Calculated properties

[r²SCAN] O in bcc Ta at the Σ = 3 symmetric tilt boundary, GB plane (111), rotation axis [1-10], one segregated atom for every 0.76 nm² of boundary (remark: this method missed its lab check): segregation energy at the most stable site, relative to an interstitial site in bulk Ta (negative = favorable segregation) = -0.60 eV